Calculated properties

Within r2SCAN+rVV10//rev-vdW-DF2, the reaction MoO2(acac)2(g) + 12/7 Al(CH3)3(g) → Mo(s) + 12/7 Al(acac)(CH3)2(g) + 2/7 Hacac(g) + 3/7 CHCCCH(g) + 2 H2O(g) (Hacac: acetylacetone (enol), acac: acetylacetonate) (remark: this method missed its lab check, putting depositions too far uphill) is found to have an electronic reaction energy of -0.41 eV, a reaction free energy with each gas at 1 bar (200 °C) of -1.42 eV, a reaction free energy with each gas at 1 bar (300 °C) of -1.63 eV and a reaction free energy with each gas at 1 bar (400 °C) of -1.84 eV.

Within RPBE//rev-vdW-DF2, the reaction Ru(Me-amd)2(CO)2(g) + 1/8 chd(g) → Ru(s) + 2 CH3NC(CH3)NCH2(g) + 2 CO(g) + 3/4 CH4(g) (Me-amd: N,N'-dimethylacetamidinate, chd: 1,3-cyclohexadiene) (remark: this method missed its lab check, putting depositions too far uphill) is found to have an electronic reaction energy of 2.85 eV, a reaction free energy with each gas at 1 bar (200 °C) of -0.06 eV, a reaction free energy with each gas at 1 bar (300 °C) of -0.60 eV and a reaction free energy with each gas at 1 bar (400 °C) of -1.13 eV.